Computed values

[HSE06+rVV10 on r²SCAN+rVV10 geometries] Re adatom on a free-standing 1H-MoSe2 monolayer containing a single top-layer Se vacancy (remark: not checked against measurements; the top is a crossing of two electronic states; from below, a trap on the path costs more to leave; assumes that the spin changes freely): energy barrier for penetration through the sheet from above, measured from the landing site = 3.84 eV, penetration barrier from below, relative to the landing site = 0.35 eV
[HISS] N substituting for O near the a-HfO2/a-InGa3Zn2O8 interface, interface 1, depth 5.5 Å into a-HfO2, 4 hafnium neighbors (remark: one site in one model; a metastable level in HSE06; the same calculation in HSE06 missed its lab check): defect level (0/-1) above E_V of a-InGa3Zn2O8 = 3.14 eV
[HISS] arsenic vacancy near the HfO2/GaAs(110) interface, distance into GaAs from interface 1 of 0.9 Å, interface 1 being the upper (110) face of GaAs against HfO2, neighbours 3 Ga + 1 Hf (remark: one site in one model; a metastable level in HSE06; includes a wider rearrangement of the stack; the defect moves or rebonds away from this site; not converged with the cell's size; the same calculation in HSE06 missed its lab check): Fermi level position above the GaAs VBM where the stable charge state changes between -1 and -2 = 1.40 eV
[r²SCAN ΔSCF on r²SCAN+rVV10 geometries] silanol-terminated SiO2 (α-cristobalite, (101) face) with 4.9 single ≡Si–OH sites per nm², O atom (in C5H5FeO3; bonded to O and C; one of 2 alike) of the adsorbed product of the step O-Fe(C5H5)* + O3 → O-Fe(C5H5O3)* (earlier: FeCp2 binds at O-H and loses Cp as CpH), adsorption density 0.61 nm⁻² (remark: not checked against measurements; the product may have lower forms): initial-state component of the O 1s binding-energy shift with respect to O bonded to one other O in the free O3 molecule = -0.99 eV
[PBEsol on HSE06 geometries] α-Al2O3 (#167), Ta_i, charge -1, spin 1, about C1 symmetry, nucleus: Al with 6 O at 1.82 to 1.98 Å, 5.03 Å from the atom with the most spin (remark: this charge is never the stable one; the ground state is unsure; the isotropic part lacks core polarization): ²⁷Al Fermi contact coupling A_iso = 12.6 MHz, ²⁷Al anisotropic hyperfine constant b (A∥ = a + 2b) = 0.68 MHz
[r2SCAN meta-GGA] ZnGaInO4 (#10), Hf_In-O_i, with an ordered cation distribution, In sublattice site surrounded by 6 O at 2.19 Å on average, net spin moment 1 μB when the charge is 0 and 0 μB when it is -1 (remark: one charge is never the lowest (negative U); this method missed its lab check): ε(0/-1) − E_v = 1.43 eV, E_c − ε(0/-1) = 0.36 eV
[DFT (PBEsol)] zinc-blende AlP (F-43m), interstitial H, charge -1 (remark: rough, as an atom is too loosely held to be harmonic): H–Al bond-stretching stiffness for each of the 2 Al atoms closest to H = -0.1 eV/Å², radial force constant per pair for the 3rd to 4th shortest H–Al distances = -0.9 eV/Å², bond-stretching force constant k between H and its nearest P neighbor = 1.4 eV/Å², radial force constant k_r between H and each of the 2nd to 5th closest neighbouring P atoms = 1.1 eV/Å², H–P stretching force constant for the 6th nearest P atom = 0.8 eV/Å²
[DFT-LDA] Y-doped rutile TiO2 with 1 Y replacing Ti and 1 interstitial Li per 16 formula units, energetically preferred among sampled configurations, mechanically free, P1 structure (remark: not checked against measurements; the rutile cell can't hold a distortion that may lower it): theoretical bandgap energy = 1.95 eV
[r2SCAN meta-GGA] Ru2Si (#62), isolated [001] nanowire with a diameter of 0.58 nm, made, 15-atom Ru10Si5 repeat unit (remark: partly reconstructed from the ideal cut; magnetic here, unlike the bulk, perhaps spuriously; functionals differ widely on its moments): electronic DOS per atom at the Fermi energy (smearing applied, Fermi energy in the bandgap) = 0.0991 states/(eV atom)
[optB88-vdW//rev-vdW-DF2] reaction Ni(iPr-amd)2* → Ni(CH3CH(CH2)NC(CH3)NCH(CH3)CH3)(iPr-amd)* + H* on Ni/Si-terminated NiSi(010) (axes b < a < c), iPr-amd: N,N'-diisopropylacetamidinate (remark: the same calculation in rev-vdW-DF2 missed its lab check; the surface itself rearranges): forward barrier E_a,fwd, referenced to the adsorbed reactant = 1.22 eV, transition-state energy relative to the gas-phase reactant = -2.58 eV
[optB86b-vdW on r²SCAN geometries] Al3Ru2 (#139), Ga diffusion via vacancies, substituting for Ru, as a complex with a vacant Ru site (remark: not checked against measurements): solute–vacancy binding energy (positive = attractive) = 0.44 eV
[G0W0@ωB97X-D3(BJ)//ωB97X-D3(BJ)] gaseous Zr(MeCp)2, name: bis(methylcyclopentadienyl)zirconium (remark: not checked against measurements): negative of the energy of occupied level 7 relative to vacuum, counted from the highest, degenerate levels grouped = 9.0 eV, negative of the energy of occupied level 8 relative to vacuum, counted from the highest, degenerate levels grouped = 12.0 eV, negative of the energy of occupied level 9 relative to vacuum, counted from the highest, degenerate levels grouped = 12.2 eV, negative of the energy of occupied level 10 relative to vacuum, counted from the highest, degenerate levels grouped = 12.5 eV, negative of the energy of occupied level 11 relative to vacuum, counted from the highest, degenerate levels grouped = 13.0 eV, negative of the energy of occupied level 12 relative to vacuum, counted from the highest, degenerate levels grouped = 13.3 eV
[ωB97X-D3(BJ)] the gas-phase protolysis Cu(dmap)2 + N2H4 → Cu(NH2NH)(dmap) + Hdmap, Hdmap: 1-dimethylamino-2-propanol, dmap: 1-dimethylamino-2-propoxide: Cu–O interatomic distance for the bond that reacts in the first reactant = 1.88 Å, MBO of the reacting Cu–O bond in reactant 1 = 1.17, Hirshfeld partial charge on the Cu atom of the first reactant = 0.57 e, r(H-N) for the reacting bond of reactant 2 = 1.02 Å, Mayer bond order of the second reactant's reacting hydrogen–nitrogen bond = 0.99
[r2SCAN meta-GGA] ZnS (#216), under uniaxial tension along [111], all other stress components relaxed: lowest phonon frequency at 12.5% tensile strain (small-supercell wavevectors, translational modes excluded, negative if imaginary) = 1.96 THz
[harmonic transition-state theory on rev-vdW-DF2] reaction HI* → H* + I* on Al/Cu-terminated θ-CuAl2(101) (remark: this method missed its lab check on barriers; the saddle is mainly another motion than the bond's breaking): log10 of the forward rate constant in s⁻¹ at 200 °C = 12.2, log10 of the forward rate constant in s⁻¹ at 300 °C = 12.3, log10 of the forward rate constant in s⁻¹ at 400 °C = 12.4, log10 of the reverse rate coefficient in s⁻¹ per surface site at 300 °C, for unit coverages of the reacting species = -1.3, log10 γ at 300 °C, γ = reaction probability per gas-surface collision = -0.2
[r2SCAN meta-GGA] NbAs (#109), freestanding 1.13 nm thick membrane with (112) surface orientation, made, asymmetric slab of 10 atomic layers, ordered O adlayer (3.2 atoms/nm²) on the Nb-terminated top surface (remark: not checked against measurements; magnetic here, unlike the bulk, perhaps spuriously): surface binding energy per adsorbed O atom with respect to ½ O2 (negative if favourable, not ZPE-corrected) = -4.27 eV